DFT results

Within rVV10, the point defect Pt_S⁰ in monoclinic Pt₂SnS₂Se₄ (C2/m) (27-atom simulation cell) (remark: doubtful: the average over energy may be far from the value at the Fermi level itself, and can even change the other way) is found to have a density of states N(E) averaged over approximately E_F ± 0.4 eV of 0.155 states/eV per atom.
Within r2SCAN, the point defect Fe_Co (site 5 of 7) in monoclinic NiCo₇SiGe₃ (Pm) (substituted fraction x = 1/14) is found to have a density of states N(E) averaged over approximately E_F ± 0.4 eV of 0.593 states/eV per atom, a spin polarization ratio near the Fermi energy of -34.76 %, a total spin moment per cell of 13.88 μ_B and a largest local spin magnetic moment μ_spin of 2.864 μ_B.
The point defect Ni_Pt (4-fold site) in orthorhombic Pt₃TaCa₂Si₄ (C222) (substituted fraction x = 1/9) was studied in r2SCAN, where its density of states N(E) averaged over approximately E_F ± 0.4 eV equals 0.391 states/eV per atom.
Hg substituting for Ga (11-fold site) in Co2Ga3 (P-3m1) (5.56% Hg) was studied in HSE12s, where its density of states N(E) averaged over approximately E_F ± 0.4 eV equals 0.471 states/eV per atom.
Within r2SCAN, the point defect Bi_Sn in trigonal SnGeSe₃ (P-31m) (substituted fraction x = 1/6) (remark: doubtful: the cells may differ in a second way, such as a distortion that only some of them made, so their differences needn't come from the stated change) is found to have a density of states N(E) averaged over approximately E_F ± 0.4 eV of 0.274 states/eV per atom.
Within BEEF-vdW, hexagonal NiNb₃S₆ (P6₃22) is found to have a density of states N(E) averaged over approximately E_F ± 0.4 eV of 0.522 states/eV per atom, a spin polarization ratio near the Fermi energy of 1.82 % and a largest local spin magnetic moment μ_spin of 0.879 μ_B.
Cd substituting for Sn in Cu2Sn (P4/nmm) (1 in 8) was studied in LDA, where its density of states N(E) averaged over approximately E_F ± 0.4 eV equals 0.324 states/eV per atom.
Within LDA (VWN), Sr2CaRuO6 (Fm-3m) (remark: not the ground state) is found to have a density of states N(E) averaged over approximately E_F ± 0.4 eV of 0.509 states/eV per atom, a spin polarization ratio near the Fermi energy of 18.50 % and a largest local spin magnetic moment μ_spin of 0.625 μ_B.
Within AM05, the point defect Oᵢ⁰ in tetragonal NiRhMg₄ (I422) (24-atom simulation cell) is found to have a density of states N(E) averaged over approximately E_F ± 0.4 eV of 0.435 states/eV per atom.
Sn substituting for Ga in Ba3Ga2Si4 (C2/m) (1 in 6) was studied in r2SCAN+rVV10, where its density of states N(E) averaged over approximately E_F ± 0.4 eV equals 0.400 states/eV per atom.
Within PBEsol, La5Zn2Sn (I4/mcm) is found to have a density of states N(E) averaged over approximately E_F ± 0.4 eV of 1.260 states/eV per atom.
Within PBEsol, the point defect V_Sb⁰ in cubic Au₄SrSb (F-43m) (24-atom simulation cell) is found to have a density of states N(E) averaged over approximately E_F ± 0.4 eV of 0.358 states/eV per atom.
Within PBEsol, orthorhombic InMoCr₄V₆ (Immm) is found to have a density of states N(E) averaged over approximately E_F ± 0.4 eV of 0.875 states/eV per atom, a Voigt–Reuss–Hill shear modulus of 61.80 GPa, a VRH-averaged elastic modulus E of 169.0 GPa, a Γ-point frequency of the computational cell's topmost phonon branch of 320.9 cm⁻¹, a mixing energy relative to V₆Cr₅In and V₆Mo₅In in the Immm structure of 13.60 meV per atom and a Poisson's ratio (Voigt–Reuss–Hill average) of 0.367.
monoclinic AgP₂VS₆ (P2/c) was studied in r2SCAN+D3(BJ) (remark: not the ground state), where its density of states N(E) averaged over approximately E_F ± 0.4 eV equals 0.251 states/eV per atom, its spin polarization ratio near the Fermi energy equals 70.20 % and its largest local spin magnetic moment μ_spin equals 1.903 μ_B.
Substitutional vanadium on the Mo site in tetragonal CuMo (P4/mmm) (substituted fraction x = 1/16) was studied in HSE06, where its density of states N(E) averaged over approximately E_F ± 0.4 eV equals 0.548 states/eV per atom.
Pb substituting for Al in YGaAl2 (P4/mmm) (1 in 16) was studied in TASK, where its density of states N(E) averaged over approximately E_F ± 0.4 eV equals 0.300 states/eV per atom.
The point defect Zr_Mo in orthorhombic MoP₂ (Cmc2₁) (substituted fraction x = 1/12) was studied in HSE06, where its density of states N(E) averaged over approximately E_F ± 0.4 eV equals 0.135 states/eV per atom.
Within r2SCAN, the point defect C_O (site 3 of 4) in tetragonal Al₃La₄O₁₀ (I4/mmm) (10% C substitution) is found to have a density of states N(E) averaged over approximately E_F ± 0.4 eV of 0.157 states/eV per atom.
Within r2SCAN, the point defect Cu_Si in CsCl-type CoSi (Pm-3m) (substituted fraction x = 1/16) is found to have a density of states N(E) averaged over approximately E_F ± 0.4 eV of 0.233 states/eV per atom, a spin polarization ratio near the Fermi energy of -2.25 %, a total spin moment per cell of 13.26 μ_B and a largest local spin magnetic moment μ_spin of 0.903 μ_B.
Within HSE06, a neutral Ni vacancy in Pt3Ni (P-6m2) (36-atom cell) is found to have a density of states N(E) averaged over approximately E_F ± 0.4 eV of 0.575 states/eV per atom, a spin polarization ratio near the Fermi energy of -5.20 %, a total spin moment per cell of 15.56 μ_B and a largest local spin magnetic moment μ_spin of 1.378 μ_B.
The point defect Mn_Fe in cubic ZnPdRhFe (F-43m) (substituted fraction x = 1/8) was studied in PBEsol, where its density of states N(E) averaged over approximately E_F ± 0.4 eV equals 0.681 states/eV per atom, its spin polarization ratio near the Fermi energy equals -66.72 %, its total spin moment per cell equals 32.45 μ_B and its largest local spin magnetic moment μ_spin equals 3.781 μ_B.
Within LDA, rhombohedral Ga₄Rh₃ (R-3m) is found to have a density of states N(E) averaged over approximately E_F ± 0.4 eV of 0.451 states/eV per atom.
Within PBEsol, the point defect Co_Mg⁰ in cubic CoRhMgSi (F-43m) (32-atom simulation cell) is found to have a density of states N(E) averaged over approximately E_F ± 0.4 eV of 0.602 states/eV per atom, a spin polarization ratio near the Fermi energy of -17.12 %, a total spin moment per cell of 1.772 μ_B and a largest local spin magnetic moment μ_spin of 1.189 μ_B.
Cd substituting for Pt in L10 NiPt (P4/mmm) (12.5% Cd) was studied in vdW-DF-cx, where its density of states N(E) averaged over approximately E_F ± 0.4 eV equals 1.530 states/eV per atom.